First-principles data

r2SCAN+rVV10//rev-vdW-DF2 run on the reaction MoCp2Cl2(g) + 2 CH3CH(CH3)OH(g) → Mo(s) + 2 CpH(g) + 2 CH3C(CH3)O(g) + 2 HCl(g) (remark: this method missed its lab check, putting depositions too far uphill) finished: ZPE-uncorrected reaction energy (electronic energies only) = 3.08 eV, reaction free energy ΔG(T = 200 °C, pi = 1 bar for each gas) = 0.21 eV, reaction free energy ΔG(T = 300 °C, pi = 1 bar for each gas) = -0.29 eV, reaction free energy ΔG(T = 400 °C, pi = 1 bar for each gas) = -0.79 eV
optB88-vdW//rev-vdW-DF2 run on the reaction Pt(CH3)2(CO)2(g) + 2 H2O(g) → Pt(s) + 4 CO(g) + 5 H2(g) (remark: this method missed its lab check, putting depositions too far uphill) finished: ZPE-uncorrected reaction energy (electronic energies only) = 4.46 eV, reaction free energy ΔG(T = 200 °C, pi = 1 bar for each gas) = -0.14 eV, reaction free energy ΔG(T = 300 °C, pi = 1 bar for each gas) = -0.87 eV, reaction free energy ΔG(T = 400 °C, pi = 1 bar for each gas) = -1.61 eV
rev-vdW-DF2 run on the reaction WCl6(g) + 3 SiH4(g) → W(s) + 3 SiCl2(g) + 6 H2(g) (remark: this method missed its lab check, putting depositions too far uphill) finished: ZPE-uncorrected reaction energy (electronic energies only) = 0.68 eV, reaction free energy ΔG(T = 200 °C, pi = 1 bar for each gas) = -2.93 eV, reaction free energy ΔG(T = 300 °C, pi = 1 bar for each gas) = -3.61 eV, reaction free energy ΔG(T = 400 °C, pi = 1 bar for each gas) = -4.30 eV
r2SCAN+rVV10//rev-vdW-DF2 run on reaction Ni(acac)2(g) + 8 O2(g) → Ni(s) + 10 CO2(g) + 7 H2(g), acac: acetylacetonate (remark: this method missed its lab check, putting depositions too far uphill) finished: ZPE-uncorrected reaction energy (electronic energies only) = -28.91 eV, reaction free energy ΔG(T = 200 °C, pi = 1 bar for each gas) = -34.61 eV, reaction free energy ΔG(T = 300 °C, pi = 1 bar for each gas) = -35.55 eV, reaction free energy ΔG(T = 400 °C, pi = 1 bar for each gas) = -36.51 eV
r2SCAN+rVV10//rev-vdW-DF2 run on the reaction NiCp2(g) + SiH2I2(g) → NiSi(s) + 2 CpH(g) + I2(g) (remark: this method missed its lab check, putting depositions too far uphill) finished: ZPE-uncorrected reaction energy (electronic energies only) = -0.19 eV, reaction free energy ΔG(T = 200 °C, pi = 1 bar for each gas) = -0.66 eV, reaction free energy ΔG(T = 300 °C, pi = 1 bar for each gas) = -0.77 eV, reaction free energy ΔG(T = 400 °C, pi = 1 bar for each gas) = -0.88 eV
optB88-vdW//rev-vdW-DF2 run on ZrBr4(g) + 4 SiH3CH3(g) → ZrSi2(s) + 2 SiBr2(g) + 4 H2(g) + 4 CH4(g) (remark: this method missed its lab check, putting depositions too far uphill) finished: ZPE-uncorrected reaction energy (electronic energies only) = 2.19 eV, reaction free energy ΔG(T = 200 °C, pi = 1 bar for each gas) = -0.47 eV, reaction free energy ΔG(T = 300 °C, pi = 1 bar for each gas) = -1.01 eV, reaction free energy ΔG(T = 400 °C, pi = 1 bar for each gas) = -1.55 eV
optB88-vdW//rev-vdW-DF2 run on reaction Cu(acac)2(g) + CH3CH2OH(g) → Cu(s) + 2 Hacac(g) + CH3CHO(g), Hacac: acetylacetone (enol), acac: acetylacetonate (remark: this method missed its lab check, putting depositions too far uphill) finished: ZPE-uncorrected reaction energy (electronic energies only) = -0.23 eV, reaction free energy ΔG(T = 200 °C, pi = 1 bar for each gas) = -1.18 eV, reaction free energy ΔG(T = 300 °C, pi = 1 bar for each gas) = -1.34 eV, reaction free energy ΔG(T = 400 °C, pi = 1 bar for each gas) = -1.51 eV
r2SCAN+rVV10//rev-vdW-DF2 run on reaction MoOCl4(g) + 4 SiH2I2(g) → MoSi2(s) + SiCl4(g) + SiI2(g) + H2O(g) + 6 HI(g) (remark: this method missed its lab check, putting depositions too far uphill) finished: ZPE-uncorrected reaction energy (electronic energies only) = 1.32 eV, reaction free energy ΔG(T = 200 °C, pi = 1 bar for each gas) = -1.05 eV, reaction free energy ΔG(T = 300 °C, pi = 1 bar for each gas) = -1.51 eV, reaction free energy ΔG(T = 400 °C, pi = 1 bar for each gas) = -1.98 eV